Calculated properties

## Zr4AlC2Sb (No. 187), neutral missing antimony atom (VSb), 32-atom simulation cell, with respect to the elemental phases
DFT (LDA) results
remark: doubtful: it includes the strain energy of another functional's geometry
E_f: 2.31 eV

## Zr2RhNiCu2In2 (No. 115), neutral missing rhodium atom (VRh), 32-atom simulation cell, with respect to the elemental phases
r²SCAN+rVV10 results
E_f: 1.62 eV